Computed values

The reaction O-[C4H12NSi]* + HfCpCl3 → O-Hf(C5H5)Cl2* + [C4H12NSi]Cl (HfCpCl3 = trichloro(cyclopentadienyl)hafnium) at a full inhibitor layer of bis(dimethylamino)dimethylsilane (bound by SiMe2(NMe2)2 + H* → SiC4H12N* + C2H7N; 2.1 per nm²) on amorphous SiO2 with 4.1 OH/nm² (surface cell area 1.45 nm²) was studied in HSE06-D3(BJ)//r²SCAN+rVV10 (remark: not checked against measurements; one patch of a glass that a learned potential made; the slab has a lower form), where its energy of the transition state with respect to the separated reactants equals 1.62 eV, its activation barrier relative to the adsorbed state equals 2.49 eV, its reaction energy before product desorption, relative to the separated reactants equals 0.86 eV and its reaction energy to the fully separated products, referenced to the separated reactants equals 0.19 eV.

Within optB88-vdW//r²SCAN+rVV10, the reaction N-H* + HfCl4 → N-HfCl3* + HCl at a full inhibitor layer of benzoic acid (bound by PhCOOH + NH2* → C7H5O2* + NH3; 4.3 per nm²) on amorphous Si3N4 with surface densities of 4.3 NH2 and 4.3 NH per nm² (surface cell area 1.16 nm²) (remark: not checked against measurements; from a constrained structure, not a true saddle; its edge-sharing tetrahedra may be unusually reactive; one patch of a glass that a learned potential made; the slab has a lower form) is found to have an energy of the transition state with respect to the separated reactants of 2.80 eV, an activation barrier relative to the adsorbed state of 3.34 eV and a ΔETS = ETS(with inhibitor) − ETS(without inhibitor), best site on each surface of 4.02 eV.

The reaction HfCp(NMe2)3 → C11H22HfN3* + H* (by C-H scission; HfCp(NMe2)3 = (cyclopentadienyl)tris(dimethylamido)hafnium) at a full inhibitor layer of butanal (bound by butanal → C4H7O* + ½ H2; 3.8 per nm²), less one molecule per cell, on clean Ru(0001) (surface cell area 1.57 nm²) was studied in r²SCAN+rVV10 (remark: not checked against measurements), where its energy of the transition state with respect to the separated reactants equals -0.51 eV, its activation barrier relative to the adsorbed state equals 0.45 eV, its ΔETS = ETS(with inhibitor) − ETS(without inhibitor), best site on each surface equals 2.55 eV and its reaction energy before product desorption, relative to the separated reactants equals -1.11 eV.

Within optB88-vdW//r²SCAN+rVV10, the reaction HfI4 → HfI3* + I* at a full inhibitor layer of pyridine (bound by pyridine → C5H4N* + ½ H2; 4.7 per nm²), less one molecule per cell, on bare W(110) (1.48 nm² cell) (remark: not checked against measurements; the inhibitors move aside, over an unknown barrier; the top may be a constrained point on the way into the layer) is found to have an energy of the transition state with respect to the separated reactants of -0.77 eV and a ΔETS = ETS(with inhibitor) − ETS(without inhibitor), best site on each surface of 3.70 eV.

Within rev-vdW-DF2//r²SCAN+rVV10, the reaction O-H* + AlMe2(OiPr) → O-AlMe(OiPr)* + CH4 (AlMe2(OiPr) = isopropoxodimethylaluminium) at a full inhibitor layer of acetylacetone (enol) (bound by Hacac + OH* → C5H7O2* + H2O; 3.6 per nm²), less one molecule per cell, on amorphous Al2O3 with 7.2 OH/nm² (surface cell area 1.11 nm²) (remark: not checked against measurements; one patch of a glass that a learned potential made; the slab has a lower form) is found to have an energy of the transition state with respect to the separated reactants of -0.16 eV, an activation barrier relative to the adsorbed state of 0.93 eV, a ΔETS = ETS(with inhibitor) − ETS(without inhibitor), best site on each surface of 1.44 eV, a reaction energy before product desorption, relative to the separated reactants of -1.25 eV and a reaction energy to the fully separated products, referenced to the separated reactants of -1.32 eV.